Computed values

(001)-oriented PtGeTe surface in P2₁3, film 9.4 angstroms in thickness; r2SCAN; electron affinity 4.7 eV
Al₂NP in Cm, Si replacing P (Si_P) (site 1 of 2), 1-in-8 replacement; HSE06; theoretical widest gap near the Fermi level 0.589 eV; theoretical gap between filled and empty levels 0.000 eV
ScZr₄Co₅ intermetallic in P4/mmm, (110) surface plane, film 8.9 angstroms in thickness; r2SCAN; density of states within about 0.2 eV of the Fermi level 0.637 states/eV per atom; spin polarisation near the Fermi level 7.54 %; largest spin moment on one atom 1.435 μB
Nb5Te in Cmmm, neutral Nb vacancy (site 3 of 3), 24-atom cell; PBEsol; density of states within about 0.4 eV of the Fermi level 0.887 states/eV per atom
Ag2CuAlSe4 in I-4, neutral O interstitial, 32-atom cell, from the pure elements; MACE-MPA-0 (machine-learned potential); defect formation energy -1.6 eV
CuIn₂PSe₂ in I4̄m2, Zn replacing Cu (Zn_Cu), 1-in-5 replacement; r2SCAN; substitution energy 0.0 eV
Sb₂SeTe₂ in P1̄; r2SCAN+D3(BJ); lattice constant a 4.196 Å; lattice constant b 7.249 Å; lattice constant c 10.40 Å
ordered Hf₂.₅Zr₀.₅ZnP in Cm; PBEsol; density 10.48 g/cm³; mean distance to the nearest neighbour 2.547 Å; lattice constant a 10.23 Å; lattice constant b 3.886 Å; lattice constant c 9.381 Å; β of the conventional cell 90.28 °
AuAgCuIn₃ intermetallic in C2/m, (110) surface plane, film 14.1 angstroms in thickness; MACE-MPA-0 (machine-learned potential); surface energy 0.5 J/m²
CdO in I4/mcm, (110) surface, 10.8 Å film; HSE06; mean distance to the nearest neighbour 2.201 Å; distance between the film's outermost nuclei 8.615 Å; shortest distance between two atoms 2.180 Å
Sc₃RhIn₃Sn₂ intermetallic in P6̄2m; PBEsol; elastic constant C33 125.0 GPa; elastic constant C44 55.74 GPa; Poisson's ratio (Hill average) 0.277; longitudinal speed of sound in a polycrystal 4.501 km/s; transverse speed of sound in a polycrystal 2.499 km/s; elastic Debye temperature 298.9 K
strontium calcium magnesium oxide SrCa₂Mg₃O₆ in C2/m; HSE06; energy of formation -2.7 eV per atom
BaRu2BP in I4mm, neutral Ru-on-P antisite, 25-atom cell, from the pure elements; HSE06 (remark: doubtful: it includes the strain energy of another functional's geometry); defect formation energy 6.3 eV
SnTe3 in P4/nmm; LDA (remark: doubtful: it includes the strain energy of another functional's geometry); energy of formation -0.1 eV per atom
(001)-oriented scheelite-type ScVO₄ surface in I4₁/a, film 13.2 angstroms in thickness; TASK; ionization potential 8.2 eV
Fe4Pt5Pd in P4/mmm, Ni substituting for Fe (site 2 of 2), 25% Ni; vdW-DF-cx; density of states within about 0.4 eV of the Fermi level 1.071 states/eV per atom; spin polarisation near the Fermi level -24.53 %; net spin moment of the cell 11.34 μB; largest spin moment on one atom 3.006 μB